Simulation summary

AM05 predicts that AlTa5 (C2/m) (at p = 6 GPa) has an average DOS within approximately ±0.2 eV of the Fermi level of 0.802 states/eV per atom.

r2SCAN meta-GGA gives Sn2Cu2Ca (I4/mmm) (remark: doubtful: it includes the strain energy of another functional's geometry) a ΔH_f of -0.30 eV atom⁻¹.

rev-vdW-DF2 predicts that Ge2S3H2 (R-3) (+0.75% biaxial strain in the (0001) plane) has a calculated min. direct gap of 2.205 eV.

PET-OMat-S (machine-learned potential) predicts that Pt3Al3Ti2 (R-3m) has a bulk elastic modulus of 152 GPa.

SevenNet-l3i5 (machine-learned potential) gives MnCu14Al (P4/mmm) a bulk elastic modulus of 149 GPa.

r²SCAN+rVV10 predicts that SbPbF7 (P-1) (at 4 GPa) has a largest Sb–ligand distance in the first coordination shell of 1.899 Å and a ΔV/V of -7.339 %.

SOGGA predicts that BaS6 (C2/c) has a hole conductivity effective mass (directional harmonic mean) of 0.504 mₑ.

MACE-MPA-0 (machine-learned potential) gives Co7Mn (P-6m2) a ΔH_f of 0.01 eV atom⁻¹.

r2SCAN meta-GGA gives Ni3B2 (Immm) (under uniaxial strain of +2% in the [001] direction, other dimensions fixed) an average DOS within approximately ±0.2 eV of the Fermi level of 0.364 states/eV per atom, a ΔE vs. the undeformed cell of 3.775 meV per atom and a σ (uniaxial, tension positive) of 6.953 GPa.

DFT (PBEsol) gives a free-standing 2D crystal of YI3 (cell parameters taken from NpI3) a valence band maximum below the vacuum level of 5.80 eV.

DFT (PBEsol) gives FePtF6 (P-31c) a net spin moment of 0.50 μ_B/atom.

DFT-LDA gives Ga3Ti5 (Cmmm) an average DOS within approximately ±0.2 eV of the Fermi level of 0.940 states/eV per atom.

DFT-LDA gives PtVSSe3 (P3m1) a ΔH_f of -0.55 eV atom⁻¹.

r2SCAN meta-GGA predicts that a sheet of WReO6 has an average distance from each atom to its closest neighbor of 1.806 Å, an out-of-plane distance between the outermost atoms of 6.295 Å, a lattice parameter a of 3.738 Å, a unit-cell edge length b of 3.766 Å and a ⟨d_NN⟩ (Re site, 5-fold coordination) of 1.866 Å.

GAM gives HfSi4C4Sn (Cm) (-3% biaxial strain in the (001) plane) a ΔE vs. the undeformed cell of 22.52 meV per atom and an average in-plane normal stress (+ tensile, − compressive) of -8.943 GPa.

DFT (PBEsol) predicts that Sn3Se2Te4 (P-6m2) has an average DOS within approximately ±0.2 eV of the Fermi level of 0.455 states/eV per atom.